Formula; Theory; Result
O₂ on Ti(0001) with 3/8 ML of preadsorbed O away from the pair; r²SCAN (our DFT code); "O2 dissociation barrier 0.00 eV; O2 dissociative adsorption energy -11.8 eV; work function before O2 arrives 4.34 eV"
In for Si in plane 2 (site 1, with 1 Hf and 4 Si as neighbours) at a contact of amorphous Hf0.50Si0.50 on Si, sample 3; a tunnelling model on r²SCAN (VASP, relaxed); log10 of the contact resistivity in Ω cm² -8.84
insertion AlBr + H₃C–SiH₃ → H₃C–AlBr–SiH₃; CCSD(T) (Psi4, jul-cc-pV(D+d)Z); "insertion barrier 199.48 kJ/mol; reaction energy -52.09 kJ/mol; singlet-triplet gap of the attacker 275.49 kJ/mol"
antimony impurity occupying silicon site 6 in plane 4, surrounded by 4 Si, at an amorphous Ti₀.₅₀Si₀.₅₀ contact on silicon (wide sample 6); r²SCAN (VASP, relaxed); "segregation energy from the bulk -0.464 eV; shift of the electron barrier -0.392 eV; volume added by the dopant 6.72 Å³"
O/Re/Ir/Re(0001); r²SCAN (our DFT code); "O adsorption energy at 1/4 ML -3.72 eV; O adsorption energy from 1/4 to 1/2 ML -3.62 eV; change in work function at 1/4 ML -0.17 eV; upright O vibration at 1/4 ML 536 cm⁻¹"
Al_Si at the a-Ti₀.₃₃(Si,Ge)0.67/Si₀.₅Ge₀.₅ contact (sample 4, plane 5, site 1, neighbours: 1 Ge, 3 Si); a tunnelling model on r²SCAN (our DFT code, on VASP's structure, k points: 4); log10 of the contact resistivity in Ω cm² -9.43
Σ17(410) grain boundary in Cu with C in hole 3 and its roomy atom taken out; LDA (SIESTA, unrelaxed, basis: double-ζ polarised); specific resistance 0.7672 fΩ m²
B_Ge at the a-Ti₀.₅₀(Si,Ge)0.50/Si₀.₅Ge₀.₅ interface (layer 1, site 3, neighbors: 3 Ti + 1 Ge + 1 Si, sample 13); PET-MAD (a learned potential, unrelaxed); segregation energy from the bulk 0.581 eV
Ru (101̄2) GB with S at both interstitial site 1 and the large-volume substitutional site; PET-MAD (a learned potential); "segregation energy per defect -0.66 eV; boundary energy -0.493 J/m²; excess volume 1.64 Å"
interfacial Ge migration in Si(110)/SiO₂ (model A, path O-Si⁴⁺-O, site 1, Si-O-Si angles 125°, 138°); r²SCAN (VASP, on a learned potential's structure); "formation energy relative to the atom in crystalline Si 3.94 eV; energy change in the hop 0.520 eV"
a (10-15) grain boundary in Ru with C in hole 1 and C in hole 2; PET-MAD (a learned potential); "segregation energy per defect -1.11 eV; boundary energy 0.598 J/m²; excess volume 0.380 Å"
Σ13(510) grain boundary in Cu with S in hole 1 and its tight atom taken out, in a 2-fold cell; PET-MAD (a learned potential); "segregation energy per defect -0.771 eV; excess volume 0.472 Å"